{"compound": "BaMg2Sb2", "space_group": "P-3m1", "system": "at 300 K", "method": "r²SCAN+rVV10", "frequency below which phonons contribute 50% of κL in 100 nm grains [cm^-1]": 63, "frequency below which phonons contribute 90% of κL in 100 nm grains [cm^-1]": 98}
{"compound": "BaGa2As2", "space_group": "P21/c", "system": "at 300 K", "method": "r²SCAN+rVV10", "frequency below which phonons contribute 50% of κL in 100 nm grains [cm^-1]": 42, "frequency below which phonons contribute 90% of κL in 100 nm grains [cm^-1]": 92}
{"compound": "orthorhombic FeYSr₂O₅", "space_group": "Cmc2₁", "system": "evaluated at temperature T = 300 K", "method": "r²SCAN+U", "frequency below which phonons contribute 50% of κL in 100 nm grains [cm^-1]": 83, "frequency below which phonons contribute 90% of κL in 100 nm grains [cm^-1]": 237}
{"compound": "spinel MgTm₂Se₄", "system": "evaluated at temperature T = 300 K", "method": "r²SCAN+rVV10", "frequency below which phonons contribute 50% of κL in 100 nm grains [cm^-1]": 44, "frequency below which phonons contribute 90% of κL in 100 nm grains [cm^-1]": 118}
{"compound": "rhombohedral La₆TeO₁₂", "space_group": "R3̄", "system": "evaluated at temperature T = 300 K", "method": "r²SCAN", "frequency below which phonons contribute 50% of κL in 100 nm grains [cm^-1]": 63, "frequency below which phonons contribute 90% of κL in 100 nm grains [cm^-1]": 156}
{"compound": "Y2Ag2SeS3", "space_group": "Cm", "system": "at 300 K", "method": "r²SCAN", "frequency below which phonons contribute 50% of κL in 100 nm grains [cm^-1]": 50, "frequency below which phonons contribute 90% of κL in 100 nm grains [cm^-1]": 142}
{"compound": "orthorhombic GaBaF₅", "space_group": "P2₁2₁2₁", "system": "evaluated at temperature T = 300 K", "method": "r²SCAN", "frequency below which phonons contribute 50% of κL in 100 nm grains [cm^-1]": 47, "frequency below which phonons contribute 90% of κL in 100 nm grains [cm^-1]": 144}
{"compound": "monoclinic GaPdZnO₄", "space_group": "C2/m", "system": "evaluated at temperature T = 600 K", "method": "r²SCAN", "frequency below which phonons contribute 50% of κL in 100 nm grains [cm^-1]": 83, "frequency below which phonons contribute 90% of κL in 100 nm grains [cm^-1]": 215}